Calculated properties

Within DFT-r2SCAN, CrRhIr2 in Amm2 is found to have a Cr 3d partial density of states at the Fermi level per eV per Cr atom of 0.98, a Rh 4d partial density of states at the Fermi level per eV per Rh atom of 0.83 and an Ir 5d partial density of states at the Fermi level per eV per Ir atom of 0.68.

Within DFT-r2SCAN, Y2Ni7Al12 in P-6 is found to have an Y 4d partial density of states at the Fermi level per eV per Y atom of 0.45, a Ni 3d partial density of states at the Fermi level per eV per Ni atom of 0.27 and an Al 3p partial density of states at the Fermi level per eV per Al atom of 0.17.

Ti3Ni4Ga2 in P-3m1 was studied in DFT-r2SCAN, where its Ti 3d partial density of states at the Fermi level per eV per Ti atom equals 0.91, its Ni 3d partial density of states at the Fermi level per eV per Ni atom equals 0.65, its Ga 4s partial density of states at the Fermi level per eV per Ga atom equals 0.020 and its Ga 4p partial density of states at the Fermi level per eV per Ga atom equals 0.27.

Within r2SCAN+rVV10, Cs2Pu3Se6 in C2/m is found to have a Pu 6d partial density of states at the Fermi level per eV per Pu atom of 0.046, a Pu 5f partial density of states at the Fermi level per eV per Pu atom of 2.34 and a Se 4p partial density of states at the Fermi level per eV per Se atom of 0.068.

SrEuTe2 in R-3m was studied in r2SCAN+rVV10, where its Sr 4d partial density of states at the Fermi level per eV per Sr atom equals 0.005, its Eu 5d partial density of states at the Fermi level per eV per Eu atom equals 0.005, its Eu 4f partial density of states at the Fermi level per eV per Eu atom equals 0.38, its Te 5s partial density of states at the Fermi level per eV per Te atom equals 0.00 and its Te 5p partial density of states at the Fermi level per eV per Te atom equals 0.004.

Within DFT-r2SCAN, BaMgCu in I4/mmm is found to have a Ba 5d partial density of states at the Fermi level per eV per Ba atom of 1.31 and a Cu 3d partial density of states at the Fermi level per eV per Cu atom of 0.066.

Within DFT-r2SCAN, In2Ta2NbSe6 in R32 is found to have an In 5s partial density of states at the Fermi level per eV per In atom of 0.022, an In 5p partial density of states at the Fermi level per eV per In atom of 0.080, a Ta 5d partial density of states at the Fermi level per eV per Ta atom of 0.79, a Nb 4d partial density of states at the Fermi level per eV per Nb atom of 0.94 and a Se 4p partial density of states at the Fermi level per eV per Se atom of 0.072.

Within DFT-r2SCAN, Pt2CoGe in Fmmm is found to have a Pt 5d partial density of states at the Fermi level per eV per Pt atom of 0.12, a Co 3d partial density of states at the Fermi level per eV per Co atom of 0.47, a Ge 4s partial density of states at the Fermi level per eV per Ge atom of 0.018 and a Ge 4p partial density of states at the Fermi level per eV per Ge atom of 0.078.